ordered Sn₀.₅Ge₀.₂₅Si₀.₂₅ [P3m1], +1.5% (112̄0) biaxial strain
functional: rSCAN
density of states within about 0.2 eV of the Fermi energy: 0.206 states/eV per atom
average Fermi velocity: 4.576 10⁵ m/s

ScTiFe4 [F-43m]
functional: LDA (VWN)
remark: doubtful
density of states within about 0.4 eV of the Fermi energy: 0.940 states/eV per atom
electron spin polarization in an energy window around E_F: -0.13 %
largest local spin magnetic moment μ_spin: 1.793 Bohr magnetons